Computed values

r2SCAN+rVV10 gives orthorhombic LaCoIr [Imma, #74] a density of states N(E) averaged over approximately E_F ± 0.4 eV of 1.071 states/eV per atom.